At the ωB97X-D3(BJ) level, the transition state of the gas-phase ligand exchange SiH2ClCH2CH3 + Zn(C2H5)2 → SiH2(CH2CH3)2 + Zn(C2H5)Cl (singlet path) shows an interatomic distance R(Zn-Cl) of the incipient bond of 2.50 Å and a MBO(Zn···Cl) for the bond being formed of 0.36.